At the HSE06 level, V_O–F complex near the a-SiO2/a-InGaZnO4 interface (1.2 Å into the amorphous InGaZnO4 from interface 2) (remark: one site in one model; includes a wider rearrangement of the stack; a lower structure may be missing; not checked against measurements) shows a binding energy (positive if bound) relative to interstitial F 5.1 Å into the amorphous InGaZnO4, Fermi level at the VBM of amorphous InGaZnO4 of -0.56 eV and a binding energy of F relative to interstitial F at 5.1 Å into the amorphous InGaZnO4, positive for bound, EF at the a-InGaZnO4 midgap of 2.06 eV.